DFT results

r2SCAN+D3(BJ) gives Hf2PtSe3Te3 (Cm) (uniaxial ε_[100] = +1.6%, ε_⊥ = 0) a theoretical smallest direct gap of 0.661 eV.